Computed values

When Rh3IrPt2 [P4/mmm] is calculated with DFT (r2SCAN), the resistivity–mean free path product along the worst axis is 11.1 ×10⁻¹⁶ Ω m².

When LaCuPO [P4/nmm] is calculated with DFT (r2SCAN), the mean atomic volume is 17.1 Å^3/atom.

We ran DFT (r2SCAN) on Ta$_6$NbRu [I4/mmm, #139] and found that its N(E$_F$) is 0.85 per eV per atom.

We ran DFT (r2SCAN) on Sr2Sc2Ge2O [I4/mmm] and found that its orbital-resolved DOS at E$_F$ for Sr 4d (eV⁻¹ per Sr atom) is 0.010, its orbital-resolved DOS at E$_F$ for Sc 3d (eV⁻¹ per Sc atom) is 0.070, its orbital-resolved DOS at E$_F$ for Ge 4s (eV⁻¹ per Ge atom) is 0.002, its orbital-resolved DOS at E$_F$ for Ge 4p (eV⁻¹ per Ge atom) is 0.064 and its orbital-resolved DOS at E$_F$ for O 2p (eV⁻¹ per O atom) is 0.008.

When Nb3Te2 [P21/m] is calculated with DFT (r2SCAN), the C$_{44}$ is 63.1 GPa, the C$_{55}$ is 31.1 GPa, the C$_{66}$ is 43.4 GPa, the C$_{15}$ is 0.6 GPa, the C$_{25}$ is -9.8 GPa and the C$_{35}$ is 5.9 GPa.

When Na$_3$La$_3$PaS$_8$ [R$\bar{3}$m, #166] is calculated with r2SCAN+rVV10, the average electron effective mass is 1.20 m₀.

We ran DFT (r2SCAN) on Co$_4$Ni$_3$ [Immm, #71] and found that its orbital-resolved DOS at E$_F$ for Co 3d (eV⁻¹ per Co atom) is 0.78 and its orbital-resolved DOS at E$_F$ for Ni 3d (eV⁻¹ per Ni atom) is 0.50.

When Zr$_4$GeTe$_5$ [C2/m, #12] is calculated with r2SCAN+rVV10, the E$_f$ is -1.02 eV/atom.

When HfNb$_2$Mo [P4/mmm, #123] is calculated with DFT (r2SCAN), the Hf 5d orbital occupancy per atom is 3.0, the centre of gravity of the occupied Hf 5d states with respect to the Fermi energy is -1.56 eV, the Nb 4d orbital occupancy per atom is 4.2, the centre of gravity of the occupied Nb 4d states with respect to the Fermi energy is -1.83 eV, the Mo 4d orbital occupancy per atom is 5.3 and the centre of gravity of the occupied Mo 4d states with respect to the Fermi energy is -2.02 eV.

We ran DFT (r2SCAN) on BaHfAu$_2$Ga$_2$ [P$\bar{6}$m2, #187] (remark: metallic, and in good metals electrons carry most of the heat) and found that its electronic thermal conductivity from the Wiedemann–Franz law at 300 K is 13 W/m·K, its K/G is 2.08, its P-wave velocity V$_P$ is 3.61 km s⁻¹, its transverse speed of sound is 1.96 km s⁻¹, its average elastic wave velocity v$_m$ is 2.18 km s⁻¹, its Θ$_D$ is 229 K and its lower limit of lattice thermal conductivity is 0.52 W/m·K.

We ran DFT (r2SCAN) on Ag3Au2Zn8 [R-3m] and found that its ε$_1$ at 633 nm is -16 and its ε$_2$ at 633 nm is 25.

We ran r2SCAN+rVV10 on AgPb$_5$Cl$_{12}$ [C2/m, #12] and found that its E$_f$ is -1.23 eV/atom.

When ErPt$_2$Si$_2$ [P4/nmm, #129] is calculated with DFT (r2SCAN), the σ$_{abs}$/V for a small spherical nanoparticle in water at λ = 400–700 nm is 20 μm²/μm³ and the σ$_{abs}$/V for a small spherical nanoparticle in water at λ = 700–1350 nm is 7.9 μm²/μm³.

We ran DFT (r2SCAN) on Zr$_6$FeGe$_2$ [P$\bar{6}$2m, #189] and found that its mean atomic volume is 19.9 Å^3/atom.

When Sc$_5$SbSe$_5$ [C2/m, #12] is calculated with DFT (r2SCAN), the ε″ (interband, 3 eV) is 8.5 and the ε″ (interband, 5 eV) is 7.2.

When Nb$_2$IrGa [Pmmm, #47] is calculated with DFT (r2SCAN), the Nb 4d orbital occupancy per atom is 4.3, the centre of gravity of the occupied Nb 4d states with respect to the Fermi energy is -2.55 eV, the Ir 5d orbital occupancy per atom is 7.8, the centre of gravity of the occupied Ir 5d states with respect to the Fermi energy is -3.38 eV, the Ga 4s orbital occupancy per atom is 1.0 and the centre of gravity of the occupied Ga 4s states with respect to the Fermi energy is -7.40 eV.